DFT-r2SCAN run on Ir₄SiP in P4/mmm, No. 123 finished: single-crystal elastic constant C11 = 402 GPa, single-crystal elastic constant C12 = 310 GPa, single-crystal elastic constant C13 = 155 GPa, single-crystal elastic constant C33 = 553 GPa, single-crystal elastic constant C44 = 38.6 GPa, single-crystal elastic constant C66 = 200 GPa